Computed values

Within the study of doping limits (r2SCAN+rVV10, against HSE06's band edges), ScIn₃S₆ [R3, no. 146] is found to have an E_CBM − E_pin for n-type doping of -0.10 eV and a VBM-referenced Fermi energy at the hole-doping limit of 0.77 eV. LiSbS₂ [R3̄, no. 148] was studied in the study of doping limits (r2SCAN+rVV10, against HSE06's band edges), where its E_CBM − E_pin for n-type doping equals 0.34 eV, its VBM-referenced Fermi energy at the hole-doping limit equals 1.34 eV and its min(n-type doping limit below CBM, p-type doping limit above VBM) equals 0.34 eV. Within the study of doping limits (r2SCAN, against HSE06's band edges), SrCd₃O₄ [Cmmm, no. 65] is found to have an E_CBM − E_pin for n-type doping of -1.41 eV. Within the study of doping limits (r2SCAN, against HSE06's band edges), eulytite-type BGO is found to have an E_CBM − E_pin for n-type doping of 1.30 eV and a VBM-referenced Fermi energy at the hole-doping limit of 1.03 eV. Within the study of doping limits (r2SCAN, against HSE06's band edges), stannite-type CuZn₂GaS₄ is found to have an E_CBM − E_pin for n-type doping of 0.83 eV and a VBM-referenced Fermi energy at the hole-doping limit of 0.37 eV. Zn₂Si₂SbAs₃ [C2, no. 5] was studied in the study of doping limits (r2SCAN+rVV10, against HSE06's band edges), where its E_CBM − E_pin for n-type doping equals 0.49 eV, its VBM-referenced Fermi energy at the hole-doping limit equals -0.33 eV and its min(n-type doping limit below CBM, p-type doping limit above VBM) equals -0.33 eV. Within the study of doping limits (r2SCAN, against HSE06's band edges), DyTiO₃Cl [C2/m, no. 12] is found to have an E_CBM − E_pin for n-type doping of -0.27 eV. Within the study of doping limits (r2SCAN, against HSE06's band edges), tetragonal double perovskite Sr₂GaSbO₆ is found to have an E_CBM − E_pin for n-type doping of -0.20 eV and a VBM-referenced Fermi energy at the hole-doping limit of 1.52 eV. Within the study of doping limits (r2SCAN, against HSE06's band edges), Ba₄Zr₃O₁₀ [I4/mmm, no. 139] is found to have an E_CBM − E_pin for n-type doping of -0.39 eV and a VBM-referenced Fermi energy at the hole-doping limit of 0.98 eV. bismuth telluride chloride [P6₃mc, no. 186] was studied in the study of doping limits (r2SCAN+rVV10, against HSE06's band edges), where its E_CBM − E_pin for n-type doping equals 0.10 eV and its VBM-referenced Fermi energy at the hole-doping limit equals 0.31 eV. AgAlSeS [Cc, no. 9] was studied in the study of doping limits (r2SCAN, against HSE06's band edges), where its E_CBM − E_pin for n-type doping equals 0.97 eV and its VBM-referenced Fermi energy at the hole-doping limit equals 0.04 eV. Ge₃Te₂Se [P3̄m1, no. 164] was studied in the study of doping limits (r2SCAN+rVV10, against HSE06's band edges), where its E_CBM − E_pin for n-type doping equals 0.51 eV, its VBM-referenced Fermi energy at the hole-doping limit equals -0.78 eV and its min(n-type doping limit below CBM, p-type doping limit above VBM) equals -0.78 eV. Ag₂CdSnSe₃S [Cm, no. 8] was studied in the study of doping limits (r2SCAN+rVV10, against HSE06's band edges), where its E_CBM − E_pin for n-type doping equals 0.01 eV and its VBM-referenced Fermi energy at the hole-doping limit equals 0.24 eV. Li₂SnSe₃ [Cc, no. 9] was studied in the study of doping limits (r2SCAN+rVV10, against HSE06's band edges), where its E_CBM − E_pin for n-type doping equals -0.02 eV, its VBM-referenced Fermi energy at the hole-doping limit equals 0.48 eV and its min(n-type doping limit below CBM, p-type doping limit above VBM) equals -0.02 eV. Within the study of doping limits (r2SCAN, against HSE06's band edges), CuPS [Pnma, no. 62] is found to have an E_CBM − E_pin for n-type doping of -0.19 eV, a VBM-referenced Fermi energy at the hole-doping limit of -1.56 eV and a min(n-type doping limit below CBM, p-type doping limit above VBM) of -1.56 eV. huntite-type YGa3(BO3)4 [R32] was studied in the study of doping limits (r2SCAN, against HSE06's band edges), where its E_CBM − E_pin for n-type doping equals 1.75 eV and its VBM-referenced Fermi energy at the hole-doping limit equals 1.27 eV. Zn₃BeO₄ [I4̄2m, no. 121] was studied in the study of doping limits (r2SCAN, against HSE06's band edges), where its E_CBM − E_pin for n-type doping equals -1.01 eV and its VBM-referenced Fermi energy at the hole-doping limit equals 0.48 eV. BaMg5As4 [P-3m1] was studied in the study of doping limits (r2SCAN, against HSE06's band edges), where its E_CBM − E_pin for n-type doping equals -0.32 eV, its VBM-referenced Fermi energy at the hole-doping limit equals -0.19 eV and its min(n-type doping limit below CBM, p-type doping limit above VBM) equals -0.32 eV. CuGaSnS₄ [I4̄, no. 82] was studied in the study of doping limits (r2SCAN, against HSE06's band edges), where its E_CBM − E_pin for n-type doping equals 0.60 eV and its VBM-referenced Fermi energy at the hole-doping limit equals 0.54 eV. chalcopyrite ZnGeP2 [I-42d] was studied in the study of doping limits (r2SCAN, against HSE06's band edges), where its E_CBM − E_pin for n-type doping equals 0.229 eV and its VBM-referenced Fermi energy at the hole-doping limit equals -0.15 eV. wurtz-stannite Ag₂CdSiS₄ was studied in the study of doping limits (r2SCAN, against HSE06's band edges), where its E_CBM − E_pin for n-type doping equals 0.87 eV, its VBM-referenced Fermi energy at the hole-doping limit equals 0.15 eV and its min(n-type doping limit below CBM, p-type doping limit above VBM) equals 0.15 eV. Within the study of doping limits (r2SCAN, against HSE06's band edges), tetragonal scheelite BVO [I4₁/a, no. 88] is found to have an E_CBM − E_pin for n-type doping of 0.26 eV and a VBM-referenced Fermi energy at the hole-doping limit of 1.21 eV. Within the study of doping limits (r2SCAN+rVV10, against HSE06's band edges), chalcopyrite BeSiAs₂ is found to have an E_CBM − E_pin for n-type doping of 0.15 eV and a VBM-referenced Fermi energy at the hole-doping limit of -0.37 eV. Ba₂ZnGe₂OS₆ [P4̄2₁m, no. 113] was studied in the study of doping limits (r2SCAN, against HSE06's band edges), where its E_CBM − E_pin for n-type doping equals 0.29 eV and its VBM-referenced Fermi energy at the hole-doping limit equals 0.98 eV. CsLuCdTe₃ [Cmcm, no. 63] was studied in the study of doping limits (r2SCAN+rVV10, against HSE06's band edges), where its E_CBM − E_pin for n-type doping equals 0.47 eV, its VBM-referenced Fermi energy at the hole-doping limit equals -0.33 eV and its min(n-type doping limit below CBM, p-type doping limit above VBM) equals -0.33 eV. Within the study of doping limits (r2SCAN, against HSE06's band edges), TiTaSbO₆ [P1̄, no. 2] is found to have an E_CBM − E_pin for n-type doping of 1.04 eV and a VBM-referenced Fermi energy at the hole-doping limit of 2.06 eV. Within the study of doping limits (r2SCAN+rVV10, against HSE06's band edges), Bi₃AsTe₆ [R3m, no. 160] is found to have an E_CBM − E_pin for n-type doping of 0.12 eV and a VBM-referenced Fermi energy at the hole-doping limit of 0.11 eV. Within the study of doping limits (r2SCAN, against HSE06's band edges), LaBiO₃ [R3c, no. 161] is found to have an E_CBM − E_pin for n-type doping of 1.67 eV. Within the study of doping limits (r2SCAN, against HSE06's band edges), lithium aluminum telluride [I4̄2d, no. 122] is found to have an E_CBM − E_pin for n-type doping of 0.87 eV, a VBM-referenced Fermi energy at the hole-doping limit of 0.29 eV and a higher of the two doping limits, each measured into the gap from its band edge of 0.87 eV. Within the study of doping limits (r2SCAN, against HSE06's band edges), pyrite platinum diphosphide is found to have an E_CBM − E_pin for n-type doping of -0.64 eV and a VBM-referenced Fermi energy at the hole-doping limit of -1.22 eV. strontium samarium oxide [Fd3̄m, no. 227] was studied in the study of doping limits (r2SCAN, against HSE06's band edges), where its E_CBM − E_pin for n-type doping equals 0.21 eV and its VBM-referenced Fermi energy at the hole-doping limit equals 1.46 eV. Within the study of doping limits (r2SCAN+rVV10, against HSE06's band edges), In₂GeTe [I4̄2d, no. 122] is found to have an E_CBM − E_pin for n-type doping of -0.41 eV and a VBM-referenced Fermi energy at the hole-doping limit of 0.15 eV.